We ran HSE06 on an iridium substitutional in germanium (remark: a further charge may be stable; this method missed its lab check) and found that its maximum stable charge state is 1 e and its lowest stable net charge is -1 e.